Simulation summary

When AgCuAl2Se4 in #38 is calculated with HSE06 hybrid DFT, the harmonic average of the effective mass of holes over crystal directions is 0.436 mₑ.
When a neutral Ga interstitial in Zr2Cu2Ga3 in P21/m (28-atom cell) is calculated with r2SCAN meta-GGA, the largest displacement of a host atom is 1.661 angstrom.